Computed values

* Cs$_{2}$H$_{6}$O$_{12}$Sn (P$\bar{3}$, no. 147): DD-r2SCANH with spin-orbit coupling energy by which the lowest direct gap exceeds the band gap with the DD-r2SCANH functional 0.02 eV
* O$_{3}$SiSr (Pm$\bar{3}$m, no. 221): DD-r2SCANH with spin-orbit coupling energy by which the lowest direct gap exceeds the band gap with the DD-r2SCANH functional 0.65 eV
* BiN$_{9}$ (P$\bar{1}$, no. 2): DD-r2SCANH with spin-orbit coupling energy by which the lowest direct gap exceeds the band gap with the DD-r2SCANH functional 0.05 eV
* HfO$_{2}$ (P4$_{2}$/nmc, no. 137): DD-r2SCANH with spin-orbit coupling energy by which the lowest direct gap exceeds the band gap with the DD-r2SCANH functional 0.07 eV